Calculated properties

With PET-OMat-S (machine-learned potential), we obtain for rock-salt BiY (Fm-3m, no. 225) a volume per atom of 31.9 A^3/atom. Calculations on LiInO2 (I41/amd) with r2SCAN yield a volume per atom of 10.9 A^3/atom.